Task: estimate the DFT-r2SCAN result for CaV₂O₅ (Pmmn).
Answer: largest local magnetic moment (spin contribution) 0.768 μ_B

Q: What does MS-B86bl give for Ta substituting for Mg in karrooite (MgTi2O5) (Cmcm) (1 in 6)?
A: The largest local magnetic moment (spin contribution) is 0.433 μ_B.

Task: estimate the DFT-r2SCAN result for a neutral bismuth-on-sulfur antisite defect in KBiS₂ (P3̄m1) (periodic cell with 36 atoms).
Answer: largest local magnetic moment (spin contribution) 0.256 μ_B

Task: estimate the DFT-PBEsol result for Ir substituting for W in wolframite-type MgWO4 (P2/c) (1 in 8) (remark: doubtful: two programs disagree under PBEsol).
Answer: largest local magnetic moment (spin contribution) 1.124 μ_B

Q: What does DFT-r2SCAN give for the (110) facet of Hf₂FePtSb₂ (I4̄2d) (t_film = 6.6 Å) (remark: doubtful)?
A: The largest local magnetic moment (spin contribution) is 2.340 μ_B.

Q: What does DFT (LDA) give for MnCu₂TeO₆ (R3)?
A: The largest local magnetic moment (spin contribution) is 2.344 μ_B.

Q: What does r2SCAN+rVV10 give for a neutral manganese-on-zinc antisite defect in Mn₂ZnC (P6₃/mmc) (periodic cell with 32 atoms) (remark: doubtful: the result may have an error that comes from the set-up or the analysis)?
A: The largest local magnetic moment (spin contribution) is 3.929 μ_B.

Q: What does HSE12s give for the (010) facet of MnFeGe (Pmmn) (t_film = 3.8 Å)?
A: The largest local magnetic moment (spin contribution) is 4.446 μ_B.

Task: estimate the r2SCAN+rVV10 result for the (001) facet of LaCrS₃ (Pnma) (t_film = 19.4 Å).
Answer: largest local magnetic moment (spin contribution) 2.925 μ_B

Task: estimate the DFT-r2SCAN result for the (010) facet of Ba₂NiB₂O₆ (C2/m) (t_film = 7.9 Å).
Answer: largest local magnetic moment (spin contribution) 1.723 μ_B

Task: estimate the DFT-PBEsol result for the (010) facet of Mn₃ReO₆ (P2₁/c) (t_film = 5.2 Å) (remark: not the ground state; doubtful: the result may have an error that comes from the set-up or the analysis).
Answer: largest local magnetic moment (spin contribution) 3.922 μ_B

Task: estimate the DFT-HSE06 result for a tellurium-for-bromine substitution (site 1 of 2) in Cs₄AuBr₃ (Cmmm) (1 of 12 replaced) (remark: doubtful: two programs disagree under PBEsol).
Answer: largest local magnetic moment (spin contribution) 0.805 μ_B

Q: What does DFT-PBEsol give for the (001) facet of Ni₂PtF₈ (C2/m) (t_film = 12.5 Å) (remark: not the ground state)?
A: The largest local magnetic moment (spin contribution) is 1.639 μ_B.

Q: What does DFT-r2SCAN give for the (100) facet of KGdPdO₃ (C2/m) (t_film = 6.3 Å)?
A: The largest local magnetic moment (spin contribution) is 6.747 μ_B.

Q: What does DFT-HSE06 give for Ta₂MnSe₄ (P1̄)?
A: The largest local magnetic moment (spin contribution) is 4.369 μ_B.

Q: What does DFT-r2SCAN give for a neutral O vacancy (next to 1 H) in H2CuFe2As2O10 (P-1) (34-atom cell) (remark: not the ground state)?
A: The largest local magnetic moment (spin contribution) is 4.045 μ_B.